Simulation summary

Slip by 1/6[11-2] on (111) in Si (space group Fd-3m) (in the glide set, under 3% compressive strain along the plane's normal, counting the work against that constant stress) was studied in HSE06 on r2SCAN geometries (remark: not checked against measurements), where its unstable stacking fault energy γ<sub>usf</sub> with relaxation only normal to the slip plane equals 2147 mJ/m² and its generalized stacking fault energy (GSFE) at the end of the slip path, relaxed only normal to the fault plane equals 77.0 mJ/m².
Within LDA on r2SCAN geometries, slip by 1/6[11-2] on the (111) plane in zinc telluride (space group F-43m) (glide set, n-type, free carriers 10×10²⁰ /cm³) (remark: not checked against measurements) is found to have an unstable stacking fault energy γ<sub>usf</sub> with relaxation only normal to the slip plane of 701 mJ/m² and a generalized stacking fault energy (GSFE) at the end of the slip path, relaxed only normal to the fault plane of 20.3 mJ/m².
Slip by 1/3[2-1-10] on the (0001) plane in carborundum (space group P6<sub>3</sub>mc) (on the shuffle plane) was studied in LDA on r2SCAN geometries (remark: not checked against measurements), where its unstable stacking fault energy γ<sub>usf</sub> with relaxation only normal to the slip plane equals 3977 mJ/m².
Slip by 1/2[1-10] on the (111) plane in indium(III) phosphide (space group F-43m) (slip between the closely spaced atomic planes (glide set)) was studied in LDA on r2SCAN geometries (remark: not checked against measurements), where its unstable SFE with both in-plane and out-of-plane relaxation equals 1166 mJ/m².